Computed values

## α-Al2O3, nearest-neighbor H_i–Ge_Al pair, charge +1, spin 1/2, about C1 symmetry, nucleus: O with 3 Al at 1.85 to 1.99 Å and 1 Ge at 1.93 Å, 1.93 Å from the atom with the most spin
HSE06 hybrid DFT results
remark: this charge is never the stable one; the sign means little, as η is near 1
quadrupole coupling eQVzz/h of ¹⁷O: -2.70 MHz
field-gradient asymmetry η: 0.94

## zinc-blende InAs, C_As center, charge state -1, free-carrier scattering neglected, defect concentration 1 × 10²⁰ cm⁻³, T = 300 K, RTA
HSE06 (partly with r2SCAN force constants) + T-matrix and Boltzmann transport results
remark: the same calculation in r2SCAN missed its lab check on dopants that give free carriers; the defect's scattering is probably a little low
phonon frequency (below which 50% of the heat is carried): 1.0 THz
phonon mean free path (below which 50% of the heat is carried): 480 nm

## amorphous In-Ga-Zn oxide (In:Ga:Zn = 3:1:1), Ga atom (bonded to 4 O; 3.43 Å from the defect) at an O vacancy (charge 0; the missing O was bonded to 2 In and 1 Zn; nearest metals In at 2.0 Å, Zn at 2.1 Å, In at 2.6 Å, In at 2.7 Å and Ga at 3.4 Å)
r2SCAN meta-GGA results
remark: such values missed their lab check; a learned potential made the glass; it may ionize in a larger cell
quadrupole coupling C_Q of ⁷¹Ga: 24.7 MHz
field-gradient asymmetry η: 0.33

## amorphous ternary oxide containing indium and zinc in a mole ratio of 1 to 3, Zn atom (bonded to 4 O at 1.94 to 2.06 Å), non-defective cell, melt-quench realization 2
r2SCAN meta-GGA results
remark: such values missed their lab check; a learned potential made the glass
quadrupole coupling C_Q of ⁶⁷Zn: -17.0 MHz
field-gradient asymmetry η: 0.57

## isolated Cl⁰–Ti⁰ atom pair, spin treatment: unrestricted, state: lowest found
scalar-relativistic r2SCAN results
expectation value of S² (1.8 Å apart): 3.76
expectation value of S² (2 Å apart): 3.76

## anatase TiO2 with 4 Ti replaced by Hf in a supercell of 8 formula units, SG P21, 1 SQS cell, unstressed, ideal-anatase axes a ≤ b
PBEsol on r2SCAN+rVV10 geometries results
remark: this method missed its lab check
optical permittivity along a: 5.38
optical permittivity along b: 5.38
optical permittivity along c: 4.97

## the gas-phase ion-pair formation e⁻ + RuO2(OH)2 → RuO2(OH)⁺ + OH⁻ + e⁻
CCSD(T)//ωB97X-D3(BJ) results
remark: not checked against measurements; some of this molecule's thresholds have a large triples correction
thermochemical threshold energy at 0 K: 10.91 eV

## gaseous CHBrI⁻, anion of: bromoiodomethyl radical
ωB97M-V//ωB97X-D3(BJ) results
ground-state spin multiplicity: 1

## dehydrated amorphous SiO2 with 1.4 free OH groups per nm² and strained, exposed Si atoms, reaction O-H* + Ge2H6 → O-GeH3* + GeH4, lateral cell area 1.45 nm², under 10 Pa of gas
transition-state theory on ωB97M-V//r2SCAN+rVV10 results
remark: r2SCAN+rVV10 missed its lab check on sticking probabilities; one patch of a glass that a learned potential made; the slab has a lower form; with estimated vibrations
log10 of the net rate per site in s⁻¹, ignoring competing reactions (150 °C): -22.0
log10 of the net rate per site in s⁻¹, ignoring competing reactions (250 °C): -18.0
log10 of the net rate per site in s⁻¹, ignoring competing reactions (350 °C): -15.2
log10 of the net rate per site in s⁻¹, ignoring competing reactions (450 °C): -13.2

## amorphous In-Ga-Zn oxide (In:Ga:Zn = 2:1:2), O atom (bonded to 1 In, 2 Ga and 1 Zn at 1.89 to 2.48 Å), defect-free, quenched sample 4
r2SCAN with semicore states results
remark: such values missed their lab check; a learned potential made the glass; the sign means little, as η is near 1
quadrupole coupling C_Q of ¹⁷O: -1.60 MHz

## amorphous hydrogenated silicon carbide (a-SiC:H) containing 42 at.% hydrogen (Si40C44H60 model), one HF molecule, in the limiting constriction of one cell, whose centre lies 1.34 Å from the nearest atom of the undistorted network, shortest contact 1.24 Å for H···H
rev-vdW-DF2 on r2SCAN+rVV10 geometries results
remark: not checked against measurements; the glass is a bond-switching model
barrier to permeation (highest point of the easiest path through the glass, relative to the free gas): 0.21 eV
barrier to diffusion (highest point of the easiest path through the glass, relative to the lowest site): 0.59 eV

## Cu (Fm-3m), H-O pair (interstitial H and interstitial O), 108-site supercell
RPBE on rescaled r2SCAN geometries results
remark: not checked against measurements
binding energy (of the most stable configuration found, positive if they attract): 0.038 eV